Formula  Symmetry  System  Functional  Remark  Mean outward shift of the defect site's first shell of neighbours [Å]  Largest shift of a host atom [Å]
Mg₅Pt₄Zn₄  P-1, #2  neutral Va_Pt center, 26-site supercell  DFT (r2SCAN)  -  0.012  0.228
ordered Sn₀.₀₆₂₅Ge₀.₁₂₅Si₀.₈₁₂₅  Cm, #8  neutral Va_Ge center (next to 1 Ge and 3 Si), 32-site supercell  DFT (r2SCAN)  doubtful: the cell, or its vacuum, may be too small for this result  0.202  0.862
BaZrP2  R-3m  neutral Ba vacancy, 28-atom cell  DFT (r2SCAN)  -  0.017  0.137
Mo2V2S3Te5  P3m1  neutral Mo vacancy (site 1 of 2), 36-atom cell  rVV10  -  0.034  0.228
YbAl₂Ge₂  P-3m1, #164  neutral Va_Yb center, 30-site supercell  DFT (r2SCAN)  -  -0.042  0.051
Ti₂TaSb  P4₂/mmc, #131  neutral Sb_Ta center, 32-site supercell  DFT (r2SCAN)  -  0.055  0.155
Mn₅Co₃  Cmmm, #65  neutral Va_Co center (next to 2 Co and 10 Mn), 32-site supercell  DFT (PBEsol)  doubtful  -0.031  0.057
LiZrNiIn  F-43m, #216  neutral Va_In center, 32-site supercell  DFT (r2SCAN)  -  -0.089  0.210
VSnS₄  P2₁/c, #14  neutral Va_V center, 24-site supercell  DFT (PBEsol)  -  0.112  0.230
KInO₂  R-3m, #166  neutral Va_K center, 28-site supercell  DFT (r2SCAN)  -  0.054  0.112
Mg3Au12In  P4/mmm  neutral Au-on-Mg antisite (site 1 of 2), 32-atom cell  DFT (r2SCAN)  -  0.020  0.031
Rh2ZnIn2  P4/mbm  neutral Zn-on-In antisite, 30-atom cell  DFT (r2SCAN)  -  -0.034  0.077
CrTi₂ZrN₄  I4/mmm, #139  neutral Va_Zr center, 32-site supercell  DFT (r2SCAN)  -  0.001  0.181
Nb₆WC₂N₅  P1, #1  neutral C_N center (site 2 of 5), 28-site supercell  DFT (r2SCAN)  -  -0.003  0.012
Sr3Pd4Sn7  P-1  neutral Sn vacancy (5-fold site), 28-atom cell  DFT (r2SCAN)  -  -0.017  0.946
Ta₃Sn  P4/mmm, #123  neutral Va_Ta center (site 1 of 2), 32-site supercell  DFT (r2SCAN)  -  -0.045  0.086
Nb₃Te₅  P1, #1  neutral Va_Te center (site 8 of 10), 32-site supercell  DFT (r2SCAN)  -  0.002  0.145
MgCd₄Zn₃S₈  Pm, #6  neutral Va_S center (site 3 of 8), 32-site supercell  DFT (r2SCAN)  -  -0.150  0.837
RhPd₂Cu₅  I4/mmm, #139  neutral Va_Pd center, 32-site supercell  DFT (r2SCAN)  -  -0.055  0.101
SrNi2V2O8  R-3  neutral V vacancy, 52-atom cell  DFT (r2SCAN)  -  -0.138  1.558
Pt2Cu3Zn3  Pmmm  neutral Zn vacancy (site 1 of 3), 32-atom cell  DFT (r2SCAN)  -  -0.037  0.061
ScMnCo₂C  P2/m, #10  neutral Va_C center, 30-site supercell  DFT (PBEsol)  -  -0.083  0.220
Cd2Zn4S5Se  Cm  neutral Cd vacancy (next to 2 S and 2 Se), 36-atom cell  hybrid DFT (HSE06)  -  -0.365  0.764
TiRhCo₂  P4/mmm, #123  neutral Va_Ti center, 32-site supercell  DFT (r2SCAN)  -  -0.070  0.082
La₃Pt₂  R-3, #148  neutral Va_La center (5-fold site), 30-site supercell  DFT (r2SCAN)  doubtful: a label or description may not fit the structure that was computed  -0.001  3.322
HfTiGe₂O₈  P2, #3  neutral Va_O center (site 3 of 4), 24-site supercell  DFT (r2SCAN)  -  -0.044  0.498
YScTa₂O₈  P2, #3  neutral Va_Ta center (site 2 of 2), 24-site supercell  DFT (r2SCAN)  -  0.276  0.641
V₂MnBr₆  C2/m, #12  neutral Va_Br center (next to 1 Mn and 2 V), 27-site supercell  r2SCAN+rVV10  not the ground state  -0.015  0.110
HfNi₆Sb  P4/mmm, #123  neutral Va_Ni center (next to 8 Ni and 4 Sb), 32-site supercell  DFT (r2SCAN)  -  -0.001  0.057
SrNi₂Ge  P6₃/mmc, #194  neutral Ni_Ge center, 32-site supercell  DFT (r2SCAN)  -  -0.019  0.043
CsRbNa2Se2  P4mm  neutral Na-on-Rb antisite, 24-atom cell  DFT (r2SCAN)  -  0.007  0.189
ordered Ga₀.₅Al₀.₅As  P3m1, #156  neutral Va_Al center (site 2 of 3), 48-site supercell  DFT (r2SCAN)  -  -0.042  0.064